Calculations on Nb2AgRuIr2Cu2 in Pmmm (2 + 2 superlattice) with PBEsol yield a DOS near E_F (about ±0.4 eV) of 0.658 states/eV per atom. Calculations on SnCo2Mn4Si in P-4m2 (superlattice period 1 + 1) with r2SCAN yield a DOS near E_F (about ±0.4 eV) of 0.824 states/eV per atom, a DOS spin polarization near E_F of -40.76 % and a maximum local spin moment of 3.252 Bohr magnetons.